Simulation summary

Tl2PbP2O7 (R32, No. 155)
functional: DFT (r2SCAN)
in-plane electron effective mass m*ab: 0.45 m_0